With PET-OMat-S (machine-learned potential), we obtain for a neutral Pt-on-P antisite (4-fold site) in Ca2MgPt7P3 [I-4m2] (26-atom cell, from the pure elements) an E<sub>f</sub> of 2.32 eV.
Calculations on a neutral Pt self-interstitial (Pt<sub>i</sub>) in Pt<sub>3</sub>In<sub>4</sub> [R-3m, rhombohedral] (supercell of 28 atoms, under indium-rich conditions) with rev-vdW-DF2 (remark: doubtful: it includes the strain energy of another functional's geometry) yield an E<sub>f</sub> of 1.16 eV.